[DFT-r2SCAN] yttrium monoaluminate (YAlO3) (space group Pnma): density = 5.35 g/cm³, energy above competing phases = -2 meV/atom, cohesive energy = 6.89 eV/atom; vs lab value: density 5.35 g/cm³ (orthorhombic, single crystal, undoped)